Calculated properties

Formula & Symmetry & System & Theory & Remark & Result \\
\hline
α-Al2O3 & R-3c & Sn substituting for Al, charge 0, spin 1/2, about C3 symmetry & HSE & this charge is never the stable one & total net spin on aluminum atoms 0.01 electrons; total net spin on oxygen atoms 0.59 electrons; total net spin on tin atoms 0.40 electrons \\
a-InGaZnO4 model prepared by cooling at 3 K/ps & - & In atom (neighbours O at 2.10, 2.10, 2.21 and 2.21 Å; H at 1.85 Å; nearest metal Ga at 3.18 Å; 1.85 Å from the defect) at an O vacancy holding one H (charge +1; as H on metal; the missing O was bonded to 3 Ga; nearest metals Ga at 1.6 Å, Ga at 2.1 Å, Ga at 2.7 Å, Ga at 2.8 Å and In at 3.3 Å) & HSE06 ΔSCF on r2SCAN geometries & not checked against measurements; a learned potential made the glass; includes a lasting rearrangement of the glass; without the cell's charged background, about 0.2 eV higher per unit of positive charge & In 3d core-level binding energy shift relative to the In average in the defect-free film -0.17 eV \\
Ga0.75Sc0.25N:Lu (4.17 cat%), layered hexagonal structure with the layers fixed flat & - & stress-free, one quasi-random Ga34Sc12Lu2N48 cell & HSE06 on r2SCAN+rVV10 geometries & not checked against measurements & ΔE_VBM with respect to the wurtzite phase (aligned at anion sites) 0.86 eV; lowest unoccupied level relative to that of the wurtzite phase, aligned at the anions -0.11 eV \\
the gas-phase dissociative ionization e⁻ + TaF4(NH2) → TaF4 + NH2⁺ + 2 e⁻ & - & - & B2GP-PLYP-D3(BJ)//ωB97X-D3(BJ) & not checked against measurements & Eth (thermochemical, 0 K) 15.35 eV \\
CH4/Si(100)-(2×1)-F (one F bonded to each dimer atom) & - & coverage 0.85 per nm², intact & r2SCAN+rVV10 & - & shortest adsorbate-surface C(ads)···F(surf) contact (non-bonded) 3.06 angstrom; largest adsorption-induced change in C-H bond length 0.005 angstrom \\
Pt2 supported on 4H-SiC(0001) with one H bonded to every surface Si atom & - & lowest form found, including any reaction with the surface & HSE06+D3(BJ)//r2SCAN+rVV10 & the same calculation in r2SCAN+rVV10 missed its lab check; it reacts with the surface, and a lower structure may well be missing & island binding energy per atom with respect to well-separated adatoms (> 0 if bound) 0.36 eV; mean adsorption energy per atom relative to free atoms (positive = exothermic) 4.44 eV \\
Ta3AlC2 & P6_3/mmc & r2SCAN structure & GGA-PBEsol & - & average Fermi velocity 4.77 ×10⁵ m/s \\
Zr5Ni4Al & P4/m & r2SCAN structure & HSE06 + Boltzmann transport with a constant mean free path & the same calculation in r2SCAN missed its lab check & effective carrier density derived from the magnitude of the averaged Hall coefficient at 295 K 1.29 ×10²² cm⁻³; Hall-effect mobility at 295 K per nm of carrier mean free path 2.07 cm²/Vs \\
Cu & Fm-3m & decohesion at a (111) layer of palladium atoms substituting for copper, 4.52 Pd per nm² or 1 per 4 primitive cells of the plane, neutral cell, cut between atomic planes 2.06 Å apart, with Pd in the crystal before cleaving & r²SCAN & - & QTAIM atomic charge q(Pd) -0.42 e; minimum Pd-Cu distance 2.527 angstrom; expansion perpendicular to the sheet 0.10 angstrom \\
zinc-blende InP & F-43m & C on In's site, neutral, 1 unpaired electron, C relaxed off the site, 1e20 defects/cm³ & PBEsol (partly with r2SCAN force constants) + T-matrix and Boltzmann transport & the same calculation in r2SCAN missed its lab check; leaves out scattering by the defect's spin or reorientation & decrease in the lattice contribution to the thermal conductivity at 300 K 63 %; extra thermal resistivity at T = 300 K 34 m K/kW \\
reaction Al(N(CH3)2)2(Me-amd)* → Al(N(CH3)2)2* + Me-amd* on Al-terminated RuAl(100) & - & Me-amd: N,N'-dimethylacetamidinate & rev-vdW-DF2 & this method missed its lab check; the saddle is mainly another motion than the bond's breaking & ETS − EIS, with the adsorbed reactant as initial state 0.79 eV; apparent activation barrier, referenced to the gas-phase reactant -2.10 eV \\
one CH4 molecule on free-standing graphene with a ten-atom hole (two fused rings) whose 8 rim atoms each carry one H & - & at the transition state for passing through & r2SCAN+rVV10 & - & 7th highest harmonic vibrational frequency of the guest with the sheet fixed 1330 cm-1; 8th highest harmonic vibrational frequency of the guest with the sheet fixed 1326 cm-1; 9th highest harmonic vibrational frequency of the guest with the sheet fixed 1305 cm-1; 10th highest harmonic vibrational frequency of the guest with the sheet fixed 295 cm-1; 11th highest harmonic vibrational frequency of the guest with the sheet fixed 238 cm-1; 12th highest harmonic vibrational frequency of the guest with the sheet fixed 187 cm-1 \\
(-111) crystal plane of beta-phase ZrF4, as a surface & - & reaction ZrCl4* → Zr vacancy + ZrCl4(g) at a top Zr atom (originally bonded to 6 F), 1.80 nm² cell & HSE06-D3(BJ)//r2SCAN+rVV10 & not checked against measurements; a state may be metastable & etch product desorption energy 1.35 eV \\
hydroxylated monoclinic HfO2 (-111) facet with 2.3 terminal OH and 2.3 μ-OH groups per nm² & - & surface O atom (bonded to 3 Hf, and to Si of the adsorbate; 1.2 Å below the adsorbate-free surface's top heavy atom) beside intact adsorbed Si(OEt)4, coverage 0.76 per nm² & PBEsol ΔSCF on r2SCAN+rVV10 geometries & its lab check passed, but had no case like this & oxygen 1s ionisation energy referred to the adsorbate-free surface's vacuum level after calibration against a single measured line 535.59 eV; O 1s CLS relative to the substrate component 0.24 eV \\
AlMe2Cl adsorbed on hydroxylated anatase TiO2(001), with 4.7 terminal OH per nm² & - & coverage 0.78 per nm², intact & ωB97M-V//r2SCAN+rVV10 & not checked against measurements; the real surface's reconstruction is left out; counts from the monomer, though the vapour can be largely dimers; at best metastable, as a reacted form is lower in r2SCAN+rVV10 & Ead (negative values indicate attraction to the surface) -1.64 eV \\
the gas-phase dissociative ionization e⁻ + RuOF4 → RuOF3⁺ + F + 2 e⁻ & - & - & B2GP-PLYP-D3(BJ)//ωB97X-D3(BJ) & not checked against measurements & Eth (thermochemical, 0 K) 13.91 eV \\